Calculated properties

[N12] TaPdNiTe₃ (P2₁/m): N(E) within ~0.4 eV of EF = 0.472 states/eV per atom
[hybrid DFT (HSE06)] AuGeAs2 (I-42d), Cu substituting for Au, 1 in 8: N(E) within ~0.4 eV of EF = 0.352 states/eV per atom
[optB88-vdW] Hf₂Zr₂NbS₁₀ (P3m1), neutral v_Hf center (site 1 of 2), supercell size: 45 atoms (remark: doubtful: the cells may differ in a second way, such as a distortion that only some of them made, so their differences needn't come from the stated change): N(E) within ~0.4 eV of EF = 0.179 states/eV per atom
[DFT (r2SCAN)] CaMg2Zn9 (C2/m), neutral Ca-on-Mg antisite, 36-atom cell: N(E) within ~0.4 eV of EF = 0.279 states/eV per atom
[r²SCAN+SOC] Zr₅Si₃N (P3̄1m), neutral v_Zr center (17-fold site), supercell size: 54 atoms: N(E) within ~0.4 eV of EF = 0.421 states/eV per atom
[DFT (r2SCAN)] W₃VS₄Se₄ (Cm): N(E) within ~0.4 eV of EF = 0.287 states/eV per atom
[SCAN+rVV10] Ta₂Mo (P3̄m1), Nb_Ta center (next to 6 Mo and 2 Ta), 1 out of 24: N(E) within ~0.4 eV of EF = 0.956 states/eV per atom
[optB86b-vdW] VIr₃ (Pm3̄m), Hf_V center, 1 out of 8: N(E) within ~0.4 eV of EF = 0.632 states/eV per atom
[SOGGA] U₂N₂Te (I4/mmm), C_N center, 1 out of 10: N(E) within ~0.4 eV of EF = 1.588 states/eV per atom, spin polarization near the Fermi level = 86.84 %, total magnetization of the cell = 18.96 Bohr magnetons, largest on-site spin moment = 1.861 Bohr magnetons
[DFT (r2SCAN)] GdPt₂Si₂ (P4/nmm): N(E) within ~0.4 eV of EF = 0.428 states/eV per atom, spin polarization near the Fermi level = -2.96 %, largest on-site spin moment = 7.126 Bohr magnetons
[DFT-PBEsol] Mg₅Ta₃N₈ (R3̄m), neutral v_Mg center (site 2 of 3), supercell size: 32 atoms: N(E) within ~0.4 eV of EF = 0.012 states/eV per atom
[DFT-PBEsol] Ru₄IrNiAl₆ (P4mm), neutral v_Ru center (site 3 of 4), supercell size: 48 atoms: N(E) within ~0.4 eV of EF = 0.518 states/eV per atom
[WC] Mn₂Au₃Al (P4mm), neutral v_Au center (next to 5 Au and 5 Mn), supercell size: 24 atoms: N(E) within ~0.4 eV of EF = 0.486 states/eV per atom, spin polarization near the Fermi level = -33.26 %, total magnetization of the cell = 33.31 Bohr magnetons, largest on-site spin moment = 4.205 Bohr magnetons
[GFN1-xTB (tight binding)] NbW₃Se₈ (Pmm2): N(E) within ~0.4 eV of EF = 0.363 states/eV per atom
[DFT-PBEsol] full-Heusler DyPd₂Pb: N(E) within ~0.4 eV of EF = 1.785 states/eV per atom, spin polarization near the Fermi level = -72.58 %, largest on-site spin moment = 4.651 Bohr magnetons
[hybrid DFT (HSE06)] WCr₄Al (F4̄3m), Sb_Cr center, 1 out of 16: N(E) within ~0.4 eV of EF = 0.372 states/eV per atom
[SG4] IrIn₆Se₂S (P1): N(E) within ~0.4 eV of EF = 0.235 states/eV per atom
[OFR2] Mo₃VS₆Se₂ (Pm), neutral Va_Se center (next to 1 Mo and 2 V), supercell size: 24 atoms (remark: doubtful: the average over energy may be far from the value at the Fermi level itself, and can even change the other way): N(E) within ~0.4 eV of EF = 0.221 states/eV per atom
[DFT (r2SCAN)] V2Fe3Si (P63/mmc), Ti substituting for V, 1 in 12 (remark: doubtful): N(E) within ~0.4 eV of EF = 0.723 states/eV per atom
[DFT-PBEsol] Ba₃Rh₃CuIr₂Sn₆ (F222) (remark: doubtful: it relaxed to a cell whose proportions differ from the given one's by over 8%): N(E) within ~0.4 eV of EF = 0.553 states/eV per atom, energy relative to the composition-weighted average of BaRhIrSn₂ and BaRhCuSn₂ in their I4̄m2 forms = -0.606 meV/atom
[r²SCAN+SOC] SrZn₂AlSi (I4mm), neutral v_Sr center, supercell size: 25 atoms: N(E) within ~0.4 eV of EF = 0.277 states/eV per atom
[hybrid DFT (HSE06)] B20 PdAl: N(E) within ~0.4 eV of EF = 0.231 states/eV per atom
[DFT-PBEsol] Ca₂Au₃Ag (Fmmm): N(E) within ~0.4 eV of EF = 0.350 states/eV per atom
[DFT (r2SCAN)] FeGe₂ (iron digermanide) (I4/mcm), In_Ge center, 1 out of 16: N(E) within ~0.4 eV of EF = 0.406 states/eV per atom, spin polarization near the Fermi level = -8.66 %, largest on-site spin moment = 2.150 Bohr magnetons
[hybrid DFT (HSE06)] SnGe₃Si₁₀ (R3m), neutral v_Ge center (site 1 of 3), supercell size: 42 atoms: N(E) within ~0.4 eV of EF = 0.080 states/eV per atom
[r²SCAN-L] YPd4Sb2 (P42/mnm), neutral Y-on-Sb antisite, 28-atom cell: N(E) within ~0.4 eV of EF = 0.471 states/eV per atom
[GAM] CrPt₂Ni (P4/mmm): N(E) within ~0.4 eV of EF = 1.370 states/eV per atom, spin polarization near the Fermi level = 34.84 %, largest on-site spin moment = 2.919 Bohr magnetons
[DFT (LDA)] La₃Sn₄Bi (I4/mcm), neutral v_La center (8-fold site), supercell size: 32 atoms: N(E) within ~0.4 eV of EF = 0.505 states/eV per atom
[r²SCAN+rVV10+SOC] Sc₅Fe₂Cu (Fmmm), Ag_Cu center, 1 out of 4: N(E) within ~0.4 eV of EF = 1.066 states/eV per atom
[r²SCAN+D3(BJ)] Sr₂AgGa₃Ge₄ (C222): N(E) within ~0.4 eV of EF = 0.283 states/eV per atom
[DFT (r2SCAN)] MgLaPd2Ga (I-4m2): N(E) within ~0.4 eV of EF = 0.554 states/eV per atom
[N12] Hf₂Si (dihafnium silicide) (I4/mcm), Cd_Si center, 12.5% Cd-doped: N(E) within ~0.4 eV of EF = 0.643 states/eV per atom